Simulation summary

Formula; Symmetry; System; Method; Remark; Result
amorphous oxide with a metal composition of In:Ga:Zn = 4:1:1; -; "In atom (with a share of the trapped electrons; neighbours O at 2.10, 2.17, 2.24 and 2.29 Å; nearest metal In at 2.92 Å; 1.67 Å from the defect) at an O vacancy with one H 4.1 Å away (charge -1; as H on metal; the missing O was bonded to 3 In and 1 Ga; the metals nearest to the vacant site are In at 1.6 Å, In at 1.7 Å, In at 2.5 Å, In at 3.3 Å and In at 3.4 Å)"; DFT (r2SCAN); "a learned potential made the glass; it may ionize in a larger cell; metals trap two of the electrons, and in HSE06 such forms are almost never as stable as charge +1"; sphere-projected s population difference for the same atom (defective minus defect-free) 0.10
wurtzite beryllium monoxide; P6_3mc; oxygen vacancy, net spin 1 μB at charge +1 and 0 μB at charge 0; DD-r²SCAN; such values missed their lab check; "Franck–Condon relaxation energy in charge state +1 after a vertical transition from charge state 0 1.93 eV; mean number of phonons emitted (Huang–Rhys factor) on relaxing in charge state +1 from the charge 0 geometry 23; effective harmonic phonon energy of the q = +1 potential energy curve in the +1/0 configuration coordinate diagram 76 meV; Franck–Condon relaxation energy in charge state 0 after a vertical transition from charge state +1 1.87 eV; mean number of phonons emitted (Huang–Rhys factor) on relaxing in charge state 0 from the charge +1 geometry 21; effective harmonic phonon energy of the q = 0 potential energy curve in the +1/0 configuration coordinate diagram 82 meV"
bare tetragonal SrTiO3(001), TiO2-ended; -; ordered monolayer of the alcohol C8H18O (R-OH → RO* + H*, R = octyl, H* on a surface anion), 4.95 molecules per nm², 3 per cell; rev-vdW-DF2; -; "number of gauche defects in the chains 0 per cell; number of adsorbate–surface bonds averaged over the molecules 1 per molecule; mean d(O_mol–Ti_surf) 1.84 Å"
cubic Y2O3; Ia-3; Mg on Y's site next to a vacancy of Y, in the lowest form on its migration path; DFT-PBEsol; "the pair may not be bound; a rival form or path lies close; not checked against measurements"; "defect relaxation volume in charge state -4 at E_F = E_VBM 10.1 Å3; relaxation volume ΔV_rel of the -4 charge state, Fermi energy at the conduction band edge -6.2 Å3"
first transition state in the aqueous cleavage of the Si-Si bond of SiH2-Si on an edge of a ten-atom cage cut from silicon and capped with H, as on a (100) face (a cluster model of silicon) by water (helped by H3PO4); -; "3 further explicit waters, etchant at 1 mol/L, direct path with no adduct; at this point: Si-O forms, Si-Si breaks and 2 H transfers"; ωB97M-V/SMD//B3LYP-D4; -; "Wiberg bond index (WBI) for the Si-Si bond to the departing group 0.45; intrinsic atomic orbital partial charge on the central silicon atom 0.68 e; IAO charge on the leaving Si -0.28 e; Wiberg bond index of the forming Si–O bond 0.50"
interstitial H near the interface of ZrO2/SiO2 on Si(001); -; 0.7 Å into the amorphous SiO2 from interface 2, the first interface of SiO2 with ZrO2, bonded to 1 O at charge +1, bonded to 1 Zr at charge -1; HISS; "one site in one model; one charge is only metastable; the H stays a proton, with its electrons on the stack's own atoms; the same calculation in HSE06 missed its lab check"; thermodynamic charge-state transition energy (+1/0) from the top of the silicon valence band 2.83 eV
(101) face of alpha-cristobalite SiO2 carrying 4.9 hydroxyls per square nanometre as single silanols; -; "Mo atom (in a molecule with no bond to the surface; bonded to 4 N) of intact adsorbed Mo(NtBu)2(NMe2)2, coverage 0.61 per nm²"; HSE06 ΔSCF on r²SCAN+rVV10 geometries; "not checked against measurements; less sure for a transition metal in a compound"; core-level Mo 3d5/2 binding-energy shift (relative to Mo bonded to 4 N in gaseous Mo(NtBu)2(NMe2)2) 0.87 eV
Be at the Σ3 (111)[1-10] symmetric tilt grain boundary in fcc Cu; -; substituting for Cu on the boundary plane, one solute atom per 0.66 nm²; DFT (r2SCAN); this method missed its lab check; E_seg vs. substitutional solute in bulk Cu (E_seg < 0: segregation favored) -0.01 eV
CH3CH2I* → CH3CHI* + H* on Mo(110) precovered with 10.7 CO/nm²; -; 1.12 nm² cell; optB88-vdW//rev-vdW-DF2; "the same calculation in rev-vdW-DF2 missed its lab check on clean surfaces' barriers; the clean surface's value is doubtful"; transition-state destabilization relative to the clean surface, both energies referenced to the gas (positive = less stable) 2.25 eV
Si0.5Ge0.5(100)-(2×1), with one H on each dimer atom, then modified (H replaced by Cl: 1.6 per nm²); -; recoil ejection of Cl from the surface, kick along the outward normal to the Cl atom, which has 1 Cl-Si bond to the surface and is outermost, 1.22 nm² cell at 0 K; r²SCAN+rVV10 on r²SCAN geometries; not checked against measurements; single-point removal energy of neutral Cl with no geometry optimization 4.25 eV
GaN(10-10) clean surface; -; "reaction Mg(C5H5)2(g) → MgC5H5* + C5H5* (dissociative adsorption; MgC5H5 goes to the N atom and C5H5 to the Ga atom) at two top atoms that face each other across a trough (bare Ga and bare N), 1.32 nm² cell"; rev-vdW-DF2//r²SCAN+rVV10; "r2SCAN+rVV10 missed its lab check on barriers; a higher saddle may lie on the way; a lower path may exist; crowded by its periodic images; the saddle covers only a later part of the step"; "E_a (relative to the path's starting point) 0.40 eV; transition-state energy relative to the separated reactants -2.07 eV"
Ru45Ta30N25 in amorphous form; -; melt-quenched, atoms at rest; r²SCAN + Kubo-Greenwood on PBEsol geometries; "this method missed its lab check on glasses; a learned potential made the glass"; residual electrical resistivity ρ_res 190 micro-ohm cm
rutile (titanium(IV) oxide); -; ruthenium atom occupying a titanium lattice site, charge +2, spin 1, about C2 symmetry, nucleus: O with 2 Ti at 1.93 Å and 1 Ru at 2.07 Å, 2.07 Å from the atom with the most spin; hybrid DFT (HSE06); -; "isotropic hyperfine interaction with the oxygen-17 nucleus 0.36 MHz; ¹⁷O dipolar hyperfine coupling T (A∥ = a_iso + 2T) -1.41 MHz; eQV_zz/h at the ¹⁷O nucleus -3.82 MHz; EFG asymmetry (V_xx − V_yy)/V_zz 0.46; net spin within the atom's Voronoi cell 0.018 electrons; atomic p spin population ρ_p (PAW sphere) 0.009 electrons"
amorphous oxide of In and Zn in the atomic ratio 2:1; -; O atom (bonded to 2 In and 2 Zn at 1.95 to 2.22 Å), defect-free, quenched sample 8; LAK on r²SCAN geometries; "such values missed their lab check; a learned potential made the glass"; NQCC C_Q for ¹⁷O 2.29 MHz
clean TiN(100) surface; -; "N atom (bonded to 2 C and Hf, and to Ti of the surface; one of 3 alike) of intact adsorbed Hf(NEtMe)4, coverage 0.56 per nm²"; r²SCAN ΔSCF on r²SCAN+rVV10 geometries; its lab check passed, but had no case like this; N 1s BE shift from the substrate line (initial-state part only) 0.79 eV
unbroken Si-N bond near the Si3N4-on-Si(001) interface; -; 1.8 Å into the amorphous Si3N4 from interface 1, total charge 0, reaction: among the atoms of Si-N + H2O, a step that breaks Si-N and O-H and forms Si-O and N-H; hybrid DFT (HSE06); "one path at one site in one model; not checked against measurements"; reaction energy -0.24 eV
hydrolytic Si–N scission by the acid H3O⁺(aq) in a SiF3-N(SiH3)2 cluster representing silicon nitride; -; no further explicit waters, etchant at 1 mol/L, associative path; r²SCAN-D4/SMD//B3LYP-D4; "this method missed its lab check; with so few waters the barrier may be far off; ωB97M-V's Si-N barriers are far below those from measured etch rates"; "activation free energy at 25 °C (largest rise from the reactants or any earlier minimum) 90.0 kJ mol⁻¹; log10(k_Eyring/s⁻¹) per bond at 25 °C with 1 mol/L etchant -3.0"
clean Si-Co-Si trilayer-terminated CoSi2(111); -; I atom (bonded to Si, and to Co of the surface) of intact adsorbed SiI4, coverage 0.91 per nm²; PBEsol ΔSCF on r²SCAN+rVV10 geometries; "not checked against measurements; at best metastable, as a reacted form is lower"; I 3d5/2 binding energy shift relative to I bonded to Si in gas-phase SiI4 (work function of the adsorbate-free surface added) -1.22 eV
slab of Si(110) whose top-layer atoms are each capped with one H; -; "etch step (*Si)SiF3 → *SiF + SiF2(g) (SiF2 leaving; once the site has reacted with 2 HF), 1.25 nm² cell"; HSE06-D3(BJ)//r²SCAN+rVV10 with a ωB97M-V cluster correction; "not checked against measurements; may include the relief of strain in an etched pit"; ΔE to the adsorbed products, before desorption 0.42 eV
As vacancy near the interface of Al2O3 on cation-terminated In0.5Ga0.5As(001); -; 4.9 Å into the In0.5Ga0.5As from interface 1, the upper cation-terminated (001) face of In0.5Ga0.5As against Al2O3; DFT (r2SCAN); "one site in one model; one charge is only metastable; the same calculation in HSE06 missed its lab check"; (+3/+2) charge transition level above the VBM of In0.5Ga0.5As -0.25 eV
a shorted capacitor of polar (Pca21) Hf0.5Zr0.5O2 (001) between Ti-ended TiN(111) electrodes; -; 8 cation planes thick, ordered alloy, rock-salt TiN strained to fit the film, single domain, polarization counted from cubic fluorite, with Ga in place of all the outermost cations and 1/2 O removed for each outermost cation at its top interface, at the bottom electrode; spin-polarized r²SCAN+rVV10 on geometries relaxed without spin; "the same calculation in r2SCAN+rVV10 missed its lab check; an interface reacted; includes any change in the interface's bonding"; electron barrier change ΔΦ_n upon polarization switching (away from the electrode minus toward it) 0.60 eV
β-Si3N4(0001) surface terminated with 6.0 NH2 and 6.0 NH per nm²; -; "band of the C-C stretch of CH bonded to two C and Ru (mixed with the bend of CH bonded to two C and Ru; 2 modes per cell) at the reacting site after the step N-H* + Ru(EtCp)(dmpd) → N-Ru(EtCp)* + Hdmpd (dmpd = 2,4-dimethylpentadienyl), 1.5 nm² cell"; r²SCAN+rVV10; the product may have lower forms; "mean internuclear distance r of the bonds taking part in the stretch 1.437 Å; k_∥ (Cartesian, interatomic, along the bond) 27.0 eV/Å²; relative contribution of the named vibration to the band 56 %"
interstitial hydrogen near the interfaces of SiO2 with the two polar faces of Al0.25Ga0.75N; -; 0.0 Å into the amorphous SiO2 from interface 2, the N face, (000-1), of Al0.25Ga0.75N against SiO2, bonded to 1 O at charge +1, bonded to 1 N at charge -1; hybrid DFT (HSE06); "one site in one model; its depth differs with its charge"; "total spin magnetization in charge state +1 0.00 Bohr magnetons; closest-neighbor bond length of the H atom, to O, charge state +1 0.968 Å; IAO charge of the H atom, charge state +1 0.44 e"
sinoite (disilicon dinitride oxide); -; defect pair of a nitrogen-on-oxygen antisite and a carbon atom occupying a nitrogen lattice site, charge +1, spin 1/2, about C1 symmetry, nucleus: Si with 3 N at 1.65 to 1.71 Å and 1 C at 1.83 Å, 1.71 Å from the atom with the most spin; r²SCAN on HSE06 geometries; -; net spin within the atom's Voronoi cell 0.032 electrons